First-principles data

Compound, Symmetry, Theory, ρ_a(300 K) [μΩ cm], Electrical resistivity along the c axis at 300 K [μΩ cm]
YPt5Al2, I4/mmm, r²SCAN, 11, 9.4